Formula; Space group; System; Functional; Remark; Base-10 logarithm of the b-axis defect diffusivity in cm²/s at 300 °C
orthorhombic calcium monosilicide; Cmcm, orthorhombic; V_CaV_Si; PBEsol + transition-state theory with r²SCAN vibrations; "the same calculation in r2SCAN missed its lab check on diffusion in compounds; a lower path may exist"; -20.2